Simulation summary

| crystal | case | theory | remark | nearest-neighbor Cl-Ni distance (shortest) [Å] | net Bader charge of the Cl solute atom [e] | extra boundary-normal displacement of the grains compared with the clean boundary (positive = expansion) [Å] |
|---|---|---|---|---|---|---|
| Cl-for-Si substitution at the (101) twin boundary of MnP-structure NiSi | number of solute atoms per unit GB area = 0.99 nm⁻² | r2SCAN | a lower structure may exist | 2.25 | -0.54 | 0.07 |